DFT results

[r2SCAN] LaGd(PO4)2 (I-4m2, No. 119): magnetization = 0.52 T
[r2SCAN] Sr4RhH7 (C2/m, No. 12): Rh magnetic moment = -0.09 μB